Calculated properties

MgGeIn2O5 (space group P3m1) by rev-vdW-DF2 -> median energy of the optical transitions 5.319 eV
BaTeF6 (space group C2) by HSE06+BSE -> median energy of the optical transitions 9.303 eV
orthorhombic PdGeS (space group Pca21), +1.5% biaxial strain in the (010) plane, other dimensions held by r2SCAN -> median energy of the optical transitions 2.200 eV, energy relative to the unstrained cell 6.619 meV/atom, mean in-plane stress, positive in tension 4.116 GPa
rocksalt tin telluride (space group Fm-3m), +1.5% uniaxial strain along [111] by mBJ -> median energy of the optical transitions 1.579 eV
monoclinic BaTiAs2O8 (space group C2/m) by PBEsol -> median energy of the optical transitions 7.787 eV
trigonal HfSn4S4Se6 (space group P3m1) by rev-vdW-DF2 -> median energy of the optical transitions 3.779 eV
SnCdSSe (space group P2/m) by HLE17 -> median energy of the optical transitions 3.573 eV
orthorhombic LuInS3 (space group Cmc21), on the lattice of ScInS3 by r²SCAN+D3(BJ) -> median energy of the optical transitions 6.164 eV
chalcopyrite copper gallium diselenide (space group I-42d), -0.8% biaxial strain in the (110) plane by r2SCAN -> median energy of the optical transitions 4.339 eV, energy relative to the unstrained cell 1.229 meV/atom, mean in-plane stress, positive in tension -1.071 GPa
Hf4ZrTiN4O6 (space group Cm) by PBEsol -> median energy of the optical transitions 6.523 eV
orthorhombic MgCd2Zn2O5 (space group C2221) by r2SCAN -> median energy of the optical transitions 6.609 eV, energy relative to the I-4m2 order -4.844 meV/atom
Sr3GeO (space group Pnma) by PBEsol -> median energy of the optical transitions 1.860 eV
Zn8S5Se2Te (space group P3m1), +1.5% biaxial strain in the (0001) plane by LAK -> median energy of the optical transitions 6.457 eV
monoclinic hafnium triselenide (space group P21/m) by TASK -> median energy of the optical transitions 5.202 eV
monoclinic As2SSe2 (space group C2/m), at 2 GPa by LDA -> median energy of the optical transitions 2.427 eV
monoclinic ZnPbHg6Se8 (space group Pm) by r2SCAN -> median energy of the optical transitions 3.489 eV
BaAgAlF6 (space group P312), at 1.5 GPa by PBEsol -> median energy of the optical transitions 13.03 eV
Sr4Ga6O12S (space group I-43m) by mBJ -> median energy of the optical transitions 11.63 eV
tetragonal YAlO2S (space group P4mm), -3.6% biaxial strain in the (001) plane, other dimensions held by r2SCAN -> median energy of the optical transitions 8.695 eV, energy relative to the unstrained cell 48.92 meV/atom, mean in-plane stress, positive in tension -16.00 GPa
TiSn3S6Se2 (space group R-3m) by AM05 -> median energy of the optical transitions 2.887 eV
monoclinic TlZnI3 (space group C2/m) by r2SCAN -> median energy of the optical transitions 5.797 eV
trigonal Sn3HfS3Se5 (space group P3m1), -2% biaxial strain in the (0001) plane by r²SCAN+rVV10 -> median energy of the optical transitions 5.021 eV, energy relative to the unstrained cell 9.897 meV/atom, mean in-plane stress, positive in tension -3.233 GPa
B3 magnesium selenide, -3% biaxial strain in the (001) plane by HSE06+BSE -> median energy of the optical transitions 5.383 eV
cubic potassium niobate (space group Pm-3m), +1% uniaxial strain along [001], other dimensions held by HSE06+BSE -> median energy of the optical transitions 5.187 eV
double perovskite strontium aluminum tantalate (space group Fm-3m), -1% uniaxial strain along [110] by r2SCAN -> median energy of the optical transitions 9.798 eV, energy relative to the unstrained cell 1.234 meV/atom, uniaxial stress, positive in tension -3.127 GPa
cubic As4GeS8 (space group F-43m), at 3 GPa by rSCAN -> median energy of the optical transitions 3.894 eV
ZnHgV2O7 (space group C2/m), C2 order with 67% unlike pairs by HSE06 -> median energy of the optical transitions 7.054 eV
orthorhombic Pb3HgSe2Te2 (space group Amm2) by r2SCAN -> median energy of the optical transitions 2.655 eV
SnZnSi2O6 (space group R3), on the lattice of SnZnGe2O6 by rev-vdW-DF2 -> median energy of the optical transitions 7.261 eV
rhombohedral cadmium metagermanate (space group R3c), on the lattice of ZnGeO3 by PBEsol -> median energy of the optical transitions 9.781 eV
Bi4Ti3O12 (space group I4/mmm), at 7.5 GPa by r²SCAN0 (remark: doubtful: the result may have an error that comes from the set-up or the analysis) -> median energy of the optical transitions 8.328 eV
cubic xenon (space group Im-3m), at 1 GPa by r²SCAN+D3(BJ) -> median energy of the optical transitions 10.56 eV